DFT results

## SrPtGa3 (space group Cmcm, orthorhombic)
r²SCAN results
interband part of Im ε(ω) at a photon energy of 0.5 eV: 61
interband part of Im ε(ω) at a photon energy of 0.75 eV: 55
interband part of Im ε(ω) at a photon energy of 1 eV: 38
interband part of Im ε(ω) at a photon energy of 1.25 eV: 30
interband part of Im ε(ω) at a photon energy of 1.5 eV: 26
interband part of Im ε(ω) at a photon energy of 2 eV: 22

## CaNi2As2 (space group P4/nmm)
r²SCAN results
interband part of Im ε(ω) at a photon energy of 3 eV: 7.5
interband part of Im ε(ω) at a photon energy of 5 eV: 8.1

## NaPb3 (space group Pm-3m, cubic)
r²SCAN results
interband part of Im ε(ω) at a photon energy of 0.5 eV: 38
interband part of Im ε(ω) at a photon energy of 0.75 eV: 47
interband part of Im ε(ω) at a photon energy of 1 eV: 38
interband part of Im ε(ω) at a photon energy of 1.25 eV: 38
interband part of Im ε(ω) at a photon energy of 1.5 eV: 51
interband part of Im ε(ω) at a photon energy of 2 eV: 16

## Nb4AuC2S (space group P-6m2, hexagonal)
r²SCAN results
interband part of Im ε(ω) at a photon energy of 0.5 eV: 50
interband part of Im ε(ω) at a photon energy of 0.75 eV: 70
interband part of Im ε(ω) at a photon energy of 1 eV: 67
interband part of Im ε(ω) at a photon energy of 1.25 eV: 46
interband part of Im ε(ω) at a photon energy of 1.5 eV: 30
interband part of Im ε(ω) at a photon energy of 2 eV: 18

## CaLaPtCu (space group Amm2)
r²SCAN results
interband part of Im ε(ω) at a photon energy of 3 eV: 11
interband part of Im ε(ω) at a photon energy of 5 eV: 6.1

## Y3Ni7Si4 (space group C2/m)
r²SCAN results
interband part of Im ε(ω) at a photon energy of 0.5 eV: 87
interband part of Im ε(ω) at a photon energy of 0.75 eV: 50
interband part of Im ε(ω) at a photon energy of 1 eV: 29
interband part of Im ε(ω) at a photon energy of 1.25 eV: 25
interband part of Im ε(ω) at a photon energy of 1.5 eV: 27
interband part of Im ε(ω) at a photon energy of 2 eV: 20

## Nb3C2 (space group P-3m1, trigonal)
r²SCAN results
interband part of Im ε(ω) at a photon energy of 3 eV: 15
interband part of Im ε(ω) at a photon energy of 5 eV: 12

## PaTc2Al (space group P4/mmm)
r²SCAN results
interband part of Im ε(ω) at a photon energy of 0.5 eV: 44
interband part of Im ε(ω) at a photon energy of 0.75 eV: 33
interband part of Im ε(ω) at a photon energy of 1 eV: 29
interband part of Im ε(ω) at a photon energy of 1.25 eV: 23
interband part of Im ε(ω) at a photon energy of 1.5 eV: 21
interband part of Im ε(ω) at a photon energy of 2 eV: 21

## TaGa3 (space group I4/mmm)
r²SCAN results
interband part of Im ε(ω) at a photon energy of 0.5 eV: 5.2
interband part of Im ε(ω) at a photon energy of 0.75 eV: 10
interband part of Im ε(ω) at a photon energy of 1 eV: 11
interband part of Im ε(ω) at a photon energy of 1.25 eV: 13
interband part of Im ε(ω) at a photon energy of 1.5 eV: 16
interband part of Im ε(ω) at a photon energy of 2 eV: 24

## HgMnTe2 (space group R3m, rhombohedral)
r²SCAN+rVV10 results
interband part of Im ε(ω) at a photon energy of 3 eV: 10
interband part of Im ε(ω) at a photon energy of 5 eV: 7.2

## ScIr6Si4 (space group P-6m2)
r²SCAN results
interband part of Im ε(ω) at a photon energy of 0.5 eV: 42
interband part of Im ε(ω) at a photon energy of 0.75 eV: 34
interband part of Im ε(ω) at a photon energy of 1 eV: 25
interband part of Im ε(ω) at a photon energy of 1.25 eV: 18
interband part of Im ε(ω) at a photon energy of 1.5 eV: 20
interband part of Im ε(ω) at a photon energy of 2 eV: 23

## Sc3PdSi3 (space group C2/m, monoclinic)
r²SCAN results
interband part of Im ε(ω) at a photon energy of 3 eV: 12
interband part of Im ε(ω) at a photon energy of 5 eV: 10

## Mn2C (space group P-31m, trigonal)
r²SCAN results
interband part of Im ε(ω) at a photon energy of 0.5 eV: 66
interband part of Im ε(ω) at a photon energy of 0.75 eV: 35
interband part of Im ε(ω) at a photon energy of 1 eV: 27
interband part of Im ε(ω) at a photon energy of 1.25 eV: 23
interband part of Im ε(ω) at a photon energy of 1.5 eV: 22
interband part of Im ε(ω) at a photon energy of 2 eV: 18

## Cu4Au3Ga2 (space group C2/m, monoclinic)
r²SCAN results
interband part of Im ε(ω) at a photon energy of 0.5 eV: 87
interband part of Im ε(ω) at a photon energy of 0.75 eV: 52
interband part of Im ε(ω) at a photon energy of 1 eV: 30
interband part of Im ε(ω) at a photon energy of 1.25 eV: 20
interband part of Im ε(ω) at a photon energy of 1.5 eV: 15
interband part of Im ε(ω) at a photon energy of 2 eV: 9.7

## BaPdAlSi2 (space group I-4m2, tetragonal)
r²SCAN results
interband part of Im ε(ω) at a photon energy of 0.5 eV: 7.7
interband part of Im ε(ω) at a photon energy of 0.75 eV: 19
interband part of Im ε(ω) at a photon energy of 1 eV: 23
interband part of Im ε(ω) at a photon energy of 1.25 eV: 14
interband part of Im ε(ω) at a photon energy of 1.5 eV: 19
interband part of Im ε(ω) at a photon energy of 2 eV: 17

## Zr4BTe4 (space group C2/m, monoclinic)
r²SCAN results
interband part of Im ε(ω) at a photon energy of 0.5 eV: 8.4
interband part of Im ε(ω) at a photon energy of 0.75 eV: 6.1
interband part of Im ε(ω) at a photon energy of 1 eV: 6.0
interband part of Im ε(ω) at a photon energy of 1.25 eV: 6.1
interband part of Im ε(ω) at a photon energy of 1.5 eV: 8.8
interband part of Im ε(ω) at a photon energy of 2 eV: 14

## Ca2MgGa7 (space group P-4m2, tetragonal)
r²SCAN results
interband part of Im ε(ω) at a photon energy of 0.5 eV: 31
interband part of Im ε(ω) at a photon energy of 0.75 eV: 25
interband part of Im ε(ω) at a photon energy of 1 eV: 18
interband part of Im ε(ω) at a photon energy of 1.25 eV: 22
interband part of Im ε(ω) at a photon energy of 1.5 eV: 25
interband part of Im ε(ω) at a photon energy of 2 eV: 35

## Cu2As2Se5 (space group C2/m, monoclinic)
r²SCAN+rVV10 results
interband part of Im ε(ω) at a photon energy of 0.5 eV: 11
interband part of Im ε(ω) at a photon energy of 0.75 eV: 8.6
interband part of Im ε(ω) at a photon energy of 1 eV: 8.8
interband part of Im ε(ω) at a photon energy of 1.25 eV: 8.1
interband part of Im ε(ω) at a photon energy of 1.5 eV: 9.1
interband part of Im ε(ω) at a photon energy of 2 eV: 8.4

## Sc2ZrSi2 (space group P4/mbm)
r²SCAN results
interband part of Im ε(ω) at a photon energy of 3 eV: 11
interband part of Im ε(ω) at a photon energy of 5 eV: 9.1

## ScTaMn4 (space group R3m, rhombohedral)
r²SCAN results
interband part of Im ε(ω) at a photon energy of 3 eV: 18
interband part of Im ε(ω) at a photon energy of 5 eV: 9.8

## DyTl (space group Pm-3m, cubic)
r²SCAN results
interband part of Im ε(ω) at a photon energy of 0.5 eV: 18
interband part of Im ε(ω) at a photon energy of 0.75 eV: 34
interband part of Im ε(ω) at a photon energy of 1 eV: 48
interband part of Im ε(ω) at a photon energy of 1.25 eV: 40
interband part of Im ε(ω) at a photon energy of 1.5 eV: 30
interband part of Im ε(ω) at a photon energy of 2 eV: 25

## La2Ru2Cu (space group C2/c, monoclinic)
r²SCAN results
interband part of Im ε(ω) at a photon energy of 0.5 eV: 72
interband part of Im ε(ω) at a photon energy of 0.75 eV: 52
interband part of Im ε(ω) at a photon energy of 1 eV: 39
interband part of Im ε(ω) at a photon energy of 1.25 eV: 35
interband part of Im ε(ω) at a photon energy of 1.5 eV: 32
interband part of Im ε(ω) at a photon energy of 2 eV: 26

## ScO (space group P63/m)
r²SCAN results
interband part of Im ε(ω) at a photon energy of 3 eV: 2.3
interband part of Im ε(ω) at a photon energy of 5 eV: 2.0

## Ta4Ga2N (space group Pbam, orthorhombic)
r²SCAN results
interband part of Im ε(ω) at a photon energy of 3 eV: 18
interband part of Im ε(ω) at a photon energy of 5 eV: 10

## La5AsS5 (space group C2/m, monoclinic)
r²SCAN+rVV10 results
interband part of Im ε(ω) at a photon energy of 3 eV: 2.6
interband part of Im ε(ω) at a photon energy of 5 eV: 6.0

## Ti2CdC (space group P63/mmc, hexagonal)
r²SCAN results
interband part of Im ε(ω) at a photon energy of 0.5 eV: 45
interband part of Im ε(ω) at a photon energy of 0.75 eV: 29
interband part of Im ε(ω) at a photon energy of 1 eV: 24
interband part of Im ε(ω) at a photon energy of 1.25 eV: 12
interband part of Im ε(ω) at a photon energy of 1.5 eV: 16
interband part of Im ε(ω) at a photon energy of 2 eV: 13

## LuB12 (space group Fm-3m)
r²SCAN results
interband part of Im ε(ω) at a photon energy of 0.5 eV: 6.7
interband part of Im ε(ω) at a photon energy of 0.75 eV: 6.4
interband part of Im ε(ω) at a photon energy of 1 eV: 5.9
interband part of Im ε(ω) at a photon energy of 1.25 eV: 2.4
interband part of Im ε(ω) at a photon energy of 1.5 eV: 1.3
interband part of Im ε(ω) at a photon energy of 2 eV: 4.9

## La4C2Br5 (space group Immm, orthorhombic)
r²SCAN+rVV10 results
interband part of Im ε(ω) at a photon energy of 3 eV: 3.3
interband part of Im ε(ω) at a photon energy of 5 eV: 2.6

## Y3Ni2Ga4 (space group C2/m)
r²SCAN results
interband part of Im ε(ω) at a photon energy of 3 eV: 11
interband part of Im ε(ω) at a photon energy of 5 eV: 9.7

## Ca2AgIn (space group P4/mmm, tetragonal)
r²SCAN results
interband part of Im ε(ω) at a photon energy of 3 eV: 6.9
interband part of Im ε(ω) at a photon energy of 5 eV: 3.8

## Cu4Au3Ga (space group Immm)
r²SCAN results
interband part of Im ε(ω) at a photon energy of 3 eV: 9.7
interband part of Im ε(ω) at a photon energy of 5 eV: 5.4

## Ca3Rh2Ge7 (space group Cmmm, orthorhombic)
r²SCAN results
interband part of Im ε(ω) at a photon energy of 3 eV: 12
interband part of Im ε(ω) at a photon energy of 5 eV: 7.7